Task: estimate the r2SCAN+rVV10 result for a (01$\bar{1}$8)-oriented surface of HgCdTe$_{2}$ (R3m).
Answer: surface energy per unit area 0.32 J m⁻²

Q: What does r²SCAN give for a (100)-oriented surface of TiGe (P2$_{1}$3)?
A: The surface energy per unit area is 0.85 J m⁻².

Task: estimate the r²SCAN result for the (11-23) surface of PrAg3Te3 (R-3).
Answer: surface energy per unit area 0.25 J m⁻²

Task: estimate the r²SCAN result for a (10$\bar{1}$2)-oriented surface of LaAuZnP$_{2}$ (P3m1).
Answer: surface energy per unit area 0.58 J m⁻²

Q: What does r²SCAN give for a (111)-oriented surface of PmAg$_{4}$Cd (F$\bar{4}$3m)?
A: The surface energy per unit area is 1.04 J m⁻².

Q: What does r2SCAN+rVV10 give for the (221) surface of ScSb (Pm-3m) (remark: perhaps lowered by a distortion)?
A: The surface energy per unit area is 0.42 J m⁻².

Task: estimate the r²SCAN result for a (21$\bar{3}$1)-oriented surface of BaPt$_{5}$ (P6/mmm).
Answer: surface energy per unit area 1.50 J m⁻²

Q: What does r²SCAN give for a (312)-oriented surface of Mo$_{3}$PdPtN (P2$_{1}$3)?
A: The surface energy per unit area is 2.66 J m⁻².

Q: What does r²SCAN give for a (113)-oriented surface of HfIrCu (Cmcm)?
A: The surface energy per unit area is 2.09 J m⁻².

Task: estimate the r²SCAN result for a (010)-oriented surface of Mg$_{2}$HgSe$_{3}$ (Cmc2$_{1}$).
Answer: surface energy per unit area 0.37 J m⁻²

Task: estimate the r²SCAN result for a (001)-oriented surface of LiMg$_{6}$ScO$_{8}$ (P4/mmm).
Answer: surface energy per unit area 0.96 J m⁻²

Q: What does r²SCAN give for the (510) surface of Fe7Ni3 (C2/m)?
A: The surface energy per unit area is 2.29 J m⁻².

Task: estimate the r²SCAN result for the (100) surface of La16Si11Sb (P-4).
Answer: surface energy per unit area 0.99 J m⁻²

Task: estimate the r²SCAN result for a (106)-oriented surface of AgZnGaS$_{3}$ (I$\bar{4}$2d).
Answer: surface energy per unit area 0.53 J m⁻²

Q: What does r²SCAN give for a (102)-oriented surface of HfTiAs (Pnma)?
A: The surface energy per unit area is 2.01 J m⁻².

Task: estimate the r²SCAN result for a (0001)-oriented surface of LiNi$_{3}$Ga$_{4}$ (R$\bar{3}$m) (spin polarisation off).
Answer: surface energy per unit area 0.87 J m⁻²

Q: What does r²SCAN give for a (010)-oriented surface of Mn$_{2}$Pt$_{5}$Ga (Cmmm)?
A: The surface energy per unit area is 1.93 J m⁻².

Q: What does r²SCAN give for the (01-2) surface of PrBi7Sn6O24 (P1) (remark: may be polar)?
A: The surface energy per unit area is 1.15 J m⁻².

Task: estimate the r²SCAN result for the (101) surface of LaCuOSe (P4/nmm).
Answer: surface energy per unit area 0.74 J m⁻²

Q: What does r2SCAN+rVV10 give for a (010)-oriented surface of K$_{2}$Pb$_{2}$Te$_{3}$ (Pnma)?
A: The surface energy per unit area is 0.33 J m⁻².

Task: estimate the r²SCAN result for the (321) surface of La5Ru3Ga2 (I213).
Answer: surface energy per unit area 1.02 J m⁻²

Q: What does r²SCAN give for a (102)-oriented surface of BaNi$_{2}$P$_{2}$ (I4/mmm) (spin polarisation off)?
A: The surface energy per unit area is 0.78 J m⁻².

Q: What does r²SCAN give for a (11$\bar{1}$)-oriented surface of K$_{2}$Nb$_{3}$F$_{9}$ (C2/m)?
A: The surface energy per unit area is 0.24 J m⁻².

Q: What does r2SCAN+U give for the (001) surface of Ruddlesden–Popper Sr3Ti2O7 (I4/mmm)?
A: The surface energy per unit area is 0.74 J m⁻².

Task: estimate the r2SCAN+rVV10 result for the (301) surface of YPt2Ge (Pnma).
Answer: surface energy per unit area 1.62 J m⁻²

Q: What does r²SCAN give for a (001)-oriented surface of La$_{5}$GaSn$_{2}$ (I4/mcm)?
A: The surface energy per unit area is 0.80 J m⁻².

Q: What does r²SCAN give for TbNi₃Cu₂(112̄2) surface (P6/mmm) (spin polarisation off)?
A: The surface energy per unit area is 2.02 J m⁻².

Task: estimate the r²SCAN result for a (001)-oriented surface of Ba$_{8}$Pt$_{8}$Te$_{8}$SeO$_{47}$ (P1) (remark: may be polar).
Answer: surface energy per unit area 1.12 J m⁻²

Q: What does r2SCAN+rVV10 give for a (101)-oriented surface of Nd$_{3}$NSe$_{3}$ (Pnma)?
A: The surface energy per unit area is 0.67 J m⁻².

Q: What does r²SCAN give for a (0001)-oriented surface of Zr$_{5}$Al$_{4}$ (P6$_{3}$/mcm)?
A: The surface energy per unit area is 1.93 J m⁻².

Q: What does r2SCAN+rVV10 give for a (311)-oriented surface of Re$_{4}$As$_{5}$S$_{4}$ (F$\bar{4}$3m)?
A: The surface energy per unit area is 1.21 J m⁻².

Q: What does r²SCAN give for the (111) surface of Fe6GeSi (P4/mmm)?
A: The surface energy per unit area is 2.08 J m⁻².